Simulation summary

According to ωB97M-V/SMD//B3LYP-D4, the aqueous hydrolysis of the Si–N bond in the silicon nitride cluster model Si(NHSiH3)2F–NHSiH3, assisted by acetic acid (associative attack at 1 molar etchant, with 3 more water molecules included explicitly) (remark: this method missed its lab check) has an electronic energy of the adduct (third intermediate) referenced to the infinitely separated reactants of -60.3 kJ mol⁻¹, a ΔEel(separated reactants → TS4, Si–N scission) of -45.6 kJ mol⁻¹ and a product complex (PC) electronic energy relative to infinitely separated reactants of -61.1 kJ mol⁻¹.
At the ωB97M-V/SMD//B3LYP-D4 level, Zr-O bond breaking by aqueous H2O2 in the Zr(OSiH3)2(OH)-OSiH3 cluster model of Zr silicate without splitting the etchant's O-O bond (3 added explicit waters, c(etchant) = 1 mol/L, via initial addition of the new group to the metal) (remark: this method missed its lab check; includes the metal's uptake of water; the metal may hold too few waters; forms with a further bridge, which can be much lower, were left out) shows an electronic reaction energy from the separated reactants to the third intermediate, bond whole, new non-water group on the metal of -101.8 kJ mol⁻¹, a ΔEel(separated reactants → TS4, Zr–O scission) of -75.4 kJ mol⁻¹ and a product complex (PC) electronic energy relative to infinitely separated reactants of -98.2 kJ mol⁻¹.
At the ωB97M-V/SMD//B3LYP-D4 level, the cleavage of the Si–O bond by aqueous F⁻ in the SiF3-OSi(OH)3 cluster model of SiO2 (associative attack at 1 molar etchant, with 6 more water molecules included explicitly) (remark: this method missed its lab check) shows an electronic energy of the adduct (third intermediate) referenced to the infinitely separated reactants of -111.7 kJ mol⁻¹, an electronic energy ΔE of transition state 4 (H transfer) with respect to the free reactants of -98.8 kJ mol⁻¹, an electronic energy of INT4 (adduct) relative to the separated reactants of -111.8 kJ mol⁻¹, an electronic energy of TS5 (Si–O bond cleavage) relative to the separated reactants of -103.0 kJ mol⁻¹ and a product complex (PC) electronic energy relative to infinitely separated reactants of -114.5 kJ mol⁻¹.